Computed values

r²SCAN+rVV10 run on pristine RuAl(110), surface Ru atom (bonded to 6 Al and 4 Ru, and to N of the adsorbate; 0.2 Å above the adsorbate-free surface's top heavy atom) beside intact adsorbed HNMe2, θ = 1.00 nm⁻² finished: shortest bond length Ru-Al = 2.58 Å, longest bond length Ru-Al = 2.67 Å, shortest bond length Ru-Ru = 3.00 Å, longest bond length Ru-Ru = 3.08 Å, bond length Ru-N (to the adsorbate) = 2.25 Å